RbInI2 (P4/mmm)
functional: r2SCAN+rVV10
magnetic moment per atom: 0.00 Bohr magnetons per atom

TiTa2S6 (P-31m)
functional: r2SCAN meta-GGA
magnetic moment per atom: 0.00 Bohr magnetons per atom

Zn2F5 (Cmmm)
functional: r2SCAN+rVV10
magnetic moment per atom: 0.00 Bohr magnetons per atom

K2PbH2S3 (C2)
functional: r2SCAN meta-GGA
magnetic moment per atom: 0.00 Bohr magnetons per atom